DFT results

DFT-PBE run on TaRuRhCo (Pmmm) finished: longest Ta bond length in the first coordination shell = 2.715 Å
DFT-PBEsol run on TaNbO5 (Pmm2) finished: longest Ta bond length in the first coordination shell = 2.189 Å
DFT-r2SCAN run on AlTaO4 (C2/m), -0.75% uniaxial strain along [010] finished: longest Ta bond length in the first coordination shell = 2.280 Å, strain averaged over the two transverse directions = 0.196 %
DFT-PBEsol run on LaScTa2O8 (Cm), -1.5% uniaxial deformation along [001] finished: longest Ta bond length in the first coordination shell = 2.148 Å, strain averaged over the two transverse directions = 0.298 %
DFT-PBE run on Ta4Nb4As3P5 (Pm), +1.6% uniaxial deformation along [100] finished: longest Ta bond length in the first coordination shell = 2.648 Å, strain averaged over the two transverse directions = -0.501 %
DFT-r2SCAN run on TiTaVSi6 (P2), +3% uniaxial deformation along [010] finished: longest Ta bond length in the first coordination shell = 2.714 Å, strain averaged over the two transverse directions = -0.397 %
DFT-PBEsol run on TiTaNbN3 (Pmm2) finished: longest Ta bond length in the first coordination shell = 2.196 Å
DFT-PBEsol run on TaNbMo3 (Cm), +1% uniaxial strain along [010] finished: longest Ta bond length in the first coordination shell = 3.208 Å, strain averaged over the two transverse directions = -0.274 %
DFT-r2SCAN run on Ta3VN4O4 (Cm), -3% uniaxial strain along [010] finished: longest Ta bond length in the first coordination shell = 2.290 Å, strain averaged over the two transverse directions = 0.911 %
DFT-r2SCAN run on ZrTa2C3 (P21/m), -0.5% uniaxial deformation along [001] finished: longest Ta bond length in the first coordination shell = 2.264 Å, strain averaged over the two transverse directions = 0.122 %
DFT-PBE run on TaW (Cmmm), -2.25% uniaxial strain along [001] finished: longest Ta bond length in the first coordination shell = 2.844 Å, strain averaged over the two transverse directions = 0.879 %
DFT-r2SCAN run on TaNb2AsO10 (Pm), at 16 GPa finished: longest Ta bond length in the first coordination shell = 2.158 Å, (V − V0)/V0 = -7.373 %